[r2SCAN+rVV10] pristine Mo(110), inhibitor layer of butanal (bound by butanal → C4H7O* + ½ H2), slab cell with a surface area of 1.54 nm² (remark: this method missed its lab check on layers' densities and losses): saturation uptake per unit area, until sites run out or further molecules gain over 1.9 eV less than the first = 5.9 molecules per nm²
[r2SCAN+rVV10 on rescaled rev-vdW-DF2 geometries] one nickel atom incorporated on the cobalt sublattice of CoAl at 4.1 Å below the Al/Co-terminated (110) face (remark: the same calculation in rev-vdW-DF2 missed its lab check on pure metals; the slab may have a lower magnetic state): substitution energy (Ni taken from ferromagnetic solid Ni, Co returned to ferromagnetic solid Co) = -0.12 eV
[HSE] cubic In₂O₃, migration of the He interstitial, path: the lowest for long-range travel, charge 0 (remark: not checked against measurements): lowest principal value of the elastic dipole difference, saddle point minus orientation-averaged ground state (positive = expansive) = -0.8 eV, intermediate principal value of the saddle-point elastic dipole tensor relative to the orientation-averaged ground state (positive = expansive) = 3.7 eV, largest principal value of the saddle-point elastic dipole tensor relative to the orientationally averaged ground-state dipole tensor (positive for lattice expansion) = 5.0 eV
[LAK on r2SCAN geometries] amorphous In-Zn oxide (In:Zn = 1:2), Zn atom (bonded to 4 O; 3.54 Å from the defect) at interstitial H (charge -1; as H on metal; nearest metals Zn at 1.6 Å, Zn at 1.8 Å, Zn at 2.3 Å, Zn at 3.1 Å and In at 3.3 Å) (remark: such values missed their lab check; a learned potential made the glass; usually not the lowest form at this charge; includes a lasting rearrangement of the glass): nuclear quadrupole coupling constant C_Q of ⁶⁷Zn = 24.6 MHz
[rev-vdW-DF2] Ni in place of one Si atom 4.9 Å below the Ni/Si-terminated NiSi(111) surface, axes b < a < c (remark: this method missed its lab check on pure metals): substitution energy E_sub (Ni from FM bulk Ni, Si to bulk Si) = 1.45 eV
[r²SCAN] W at the fcc Cu Σ9 (221)[11̄0] symmetric tilt GB, on a Cu site at a distance of 3.4 Å from the grain boundary plane, 1 solute atom per 0.77 nm² of boundary (remark: this method missed its lab check): ΔE_seg (bulk Cu substitutional reference, negative = exothermic segregation) = -0.18 eV
[transition-state theory on HSE06-D3(BJ)//r2SCAN+rVV10] methylated amorphous SiO₂ with 2.8 Si-CH₃/nm² and 1.4 OH/nm² (model of SiOCH), reaction O-H* + SiCl4 → O-SiCl3* + HCl, 1.45 nm² periodic slab, gas held at 10 Pa (remark: not checked against measurements; one patch of a glass that a learned potential made; the slab may have a lower form): Arrhenius activation energy of the gaseous product's desorption step, 250 °C = 0.19 eV, base-10 logarithm of the product desorption rate constant in s⁻¹ at 250 °C = 11.9
[r²SCAN] CdTe in No. 216, under [110] uniaxial tensile stress: length of the most stretched Cd–Te bond at 25% tensile strain = 3.058 Å, length of the most stretched Cd–Te bond at 26.2% tensile strain = 3.068 Å, length of the most stretched Cd–Te bond at 27.5% tensile strain = 3.078 Å
[r2SCAN molecular dynamics] bare Si0.5Ge0.5(100), with buckled dimers (p(2×2)), recoil ejection of Si from the surface, kick along the outward normal to the Si atom, which has 3 Si-Ge bonds to the surface and lies 0.88 Å below the highest atom, 1.22 nm² cell at 0 K, one trajectory after a recoil of 6.391 eV: local magnetic moment in the atomic spheres of the Si at 85.05 fs = 0.52 μB, local magnetic moment in the atomic spheres of the Si at 112.87 fs = 0.55 μB, local magnetic moment in the atomic spheres of the Si at 148.64 fs = 0.56 μB
[GGA-PBEsol] Σ43 (335)[1-10] symmetric tilt grain boundary in diamond-cubic Si (remark: not checked against measurements; may depend on the cell's size): grain boundary energy = 0.322 J m⁻²
[HSE06 on r2SCAN geometries] amorphous InGaZnO4 of low density (5.24 g/cm³), O atom (bonded to 2 In and 2 Zn; to 2 In and 1 Zn without the defect; 3.40 Å from the defect) at interstitial H (charge +1; as a hydroxyl; nearest metals In at 2.8 Å, Zn at 2.9 Å, In at 3.0 Å, Zn at 3.0 Å and In at 3.1 Å) (remark: such values missed their lab check; a learned potential made the glass; includes a lasting rearrangement of the glass): NQCC C_Q for ¹⁷O = 1.52 MHz
[ωB97M-V/SMD//B3LYP-D4 with 12 explicit outer waters] the aqueous equilibrium [CeF5(H2O)2]⁻ + F⁻ ⇌ [CeF6]²⁻ + 2 H2O (remark: this method missed its lab check; the method's mean absolute error on like measurements is 1.8 log units): decadic logarithm of the complexation constant at 25 °C = -0.4, standard molar Gibbs energy of reaction at 25 °C = 2.1 kJ/mol
[r2SCAN+rVV10] a-HfO₂ with an OH site density of 6.7 sites/nm², reaction O-H* + PH3 → O-PH2* + H2, slab cell with a surface area of 1.19 nm² (remark: one patch of a glass that a learned potential made): H-H separation at the saddle point (bond formed in the reaction) = 1.49 Å, dTS(P–O) of the bond formed in the reaction = 1.74 Å, O–H separation at the saddle point for the bond that breaks = 1.01 Å, P–H separation at the saddle point for the bond that breaks = 2.02 Å, lower bound on the magnitude of the imaginary vibrational frequency at the transition state = 401 1/cm
[harmonic transition-state theory on rev-vdW-DF2] Si(CH₃)₂(OC(CH₃)(CHC(CH₃)(O)))* → acac* + Si(CH₃)₂* on Ni(111), acac: acetylacetonate (remark: this method missed its lab check on barriers): log10 of the forward rate coefficient in s⁻¹ at 200 °C = 7.3, log10 of the forward rate coefficient in s⁻¹ at 300 °C = 8.4, log10 of the forward rate coefficient in s⁻¹ at 400 °C = 9.1, log10 of the reverse rate coefficient in s⁻¹ per surface site at 300 °C, for unit coverages of the reacting species = 10.3
[PBEsol + Boltzmann transport] P-3m1 Pt2Al3(01-12) with one adsorbed H atom per cell, cell cross-section parallel to the surface: 151 Å² (remark: the same calculation in r2SCAN missed its lab check on pure metals): diffuse scattering fraction 1 - p (0 for specular scattering) = 0.564, one surface's contribution to (ρ − ρ0)d in a thick film, averaged over all current directions = 16.11 μΩ cm nm, dρ/d(1/t) per surface in the thick-film limit, J ∥ [21̄1̄0] = 5.04 μΩ cm nm, dρ/d(1/t) per surface in the thick-film limit, J ∥ [011̄1̄] = 27.50 μΩ cm nm, diffuse-scattering cross-section of a single defect = 7.3 Å², surface-defect resistivity increase times thickness, referred to the clean surface, per 1 nm⁻² of defects = 2.08 μΩ cm nm
[r2SCAN on r2SCAN+rVV10 geometries] bare W(110) surface, Cl atom (in Cl2MoO; bonded to Mo, and to 2 W of the surface) of the adsorbed product of the step MoO2Cl2 → MoOCl2* + O*, surface coverage 0.88 nm⁻² (remark: the product may have lower forms): ground-state Bader charge of Cl = -0.62 e, QTAIM charge of Cl in the presence of the core hole, including the hole's charge = -0.10 e, increase in the adsorbate's Bader electron population with the core hole (an overestimate of the charge transfer) = 0.63
[PBE0-D3(BJ)] the gas-phase reaction SnH3F → SnH3 + F: Sn-F bond length to the leaving ligand in the reactant = 1.928 Å, total Wiberg-Mayer bond order to the leaving ligand = 0.59, inverse compliance constant of the breaking bond = 359 N/m, total Bader charge of the departing ligand in the reactant complex = -0.74 e, vertical electronic dissociation energy (unrelaxed fragments) = 488 kJ/mol
[ωB97M-V/SMD//B3LYP-D4 with 12 explicit outer waters] [In(H₂O)₆]³⁺ + HO₂⁻ ⇌ [In(HO₂)(H₂O)₅]²⁺ + H₂O in water, ligand, in any protonation state: peroxide (remark: this method missed its lab check; the method's mean absolute error on like measurements is 1.8 log units): decadic logarithm of the complexation constant at 25 °C = 7.1, standard molar Gibbs energy of reaction at 25 °C = -40.6 kJ/mol
[GGA-PBEsol] B2 NiAl in Pm-3m, Cu on Ni's site (remark: not checked against measurements): defect relaxation volume = 2.0 Å3, biaxial strain coefficient of the formation energy, (001) plane, tensile strain positive = -15 meV/%, ∂E_form/∂ε for [100] uniaxial loading with free lateral relaxation, tensile strain positive = -5 meV/%
[transition-state theory on r2SCAN+rVV10] Ge(100) 2×1 with both atoms of every dimer bearing one Cl, etch step (*Ge)2GeCl2 + HCl(g) → (*Ge)GeCl3 + *GeH (HCl breaking the Ge-Ge back bond; once the site has reacted with 1 Cl2), A = 1.28 nm² per surface cell (remark: this method missed its lab check on barriers; a lower path may exist; includes the strain of a crowded layer): log10 of the reaction rate per free site (s⁻¹) from the gas at 1 Torr and 25 °C = -12.3, log10 of the reaction rate per free site (s⁻¹) from the gas at 1 Torr and 250 °C = -5.6, log10 of the reaction rate per free site (s⁻¹) from the gas at 1 Torr and 600 °C = -1.9, log10 of the rate constant (s⁻¹) from the adsorbed state at 25 °C = -5.5
[RPBE ΔSCF on r2SCAN+rVV10 geometries] Ru(0001)-(2×2) with 0.25 ML of O in hcp sites, surface Ru atom (bonded to O and 9 Ru, and to B of the adsorbate; 1.1 Å below the adsorbate-free surface's top heavy atom) beside intact adsorbed BH3, surface coverage 0.99 nm⁻² (remark: its lab check passed, but had no case like this; at best metastable, as a reacted form is lower): Fermi-referenced Ru 3d5/2 XPS binding energy calibrated to a single measured peak = 279.95 eV, Ru 3d5/2 chemical shift referenced to the substrate's own Ru 3d5/2 line = -0.05 eV
[r²SCAN] amorphous Ga₂O₃ with one O atom replaced by F, q = +1, fluoride, d(F–Ga) = 1.93 Å, 2.20 Å (remark: a learned potential made the glass): highest harmonic wavenumber of the defect with the host atoms frozen = 390 1/cm, net Bader charge of that fluorine atom = -0.81 e
[r²SCAN] FeSi-type AlPd, after r2SCAN structural relaxation: ρ₀λ figure of merit in the constant-mean-free-path approximation = 18.3 ×10⁻¹⁶ Ω m²
[r²SCAN] zeta-Nb₂O₅, Sb_Nb center: antimony Bader net charge at a total defect charge of 0 = 3.16 e